[PBEsol] Si: silicon with 2 N and 1 H added, in charge state +1, structure 0f6416: energy from the start = -0.96 eV